First-principles data

Compound & Symmetry & Functional & r2SCANh band gap [eV] & r²SCANh direct–fundamental gap difference [eV] \\
\hline
yttrium iron nitride Y$_{2}$FeN$_{3}$ & Immm & r2SCANh & 1.51 & 0.01 \\
lithium iron antimonide Li$_{4}$FeSb$_{2}$ & P4/nmm & r2SCANh & 0.96 & 0.23 \\
KMnOBr$_{2}$ & P4/mbm & r2SCANh & 1.36 & 0.24 \\
rubidium iron selenide RbFeSe$_{2}$ & C2/c & r2SCANh & 1.97 & 0.19 \\
TlCrGeS4 & P2/m & r2SCANh & 0.74 & 0.32 \\
NiCr2Se2S2 & C2/m & r2SCANh & 1.30 & 0.20 \\
infinite-layer SrFeO$_{2}$ & - & r2SCANh & 1.42 & 0.43 \\